Calculated properties

Formula & Case & Theory & Remark & ETS − EIS [eV] & Reverse barrier [eV] & Energy of reaction (final minus initial state) [eV] \\
\hline
regular Si-Si bonding site near the interface of Si(001) with SiO2 & 0.2 Å into the amorphous SiO2 from interface 2, total charge 0, reaction: Si-Si + NH3 → Si-NH2 + H-Si & hybrid DFT (HSE06) & one path at one site in one model; the bonds that change differ from those named; not checked against measurements & 3.09 & 0.88 & 2.21 \\
V_O near the SiO2/4H-SiC interface, polar (0001) and (000-1) faces & 0.4 Å into the amorphous SiO2 from interface 2, the C face, (000-1), of 4H-SiC against SiO2, total charge 0, reaction: Si-C + H2 → Si-H + H-C & HISS & one path at one site in one model; not checked against measurements & 0.96 & 2.96 & -2.00 \\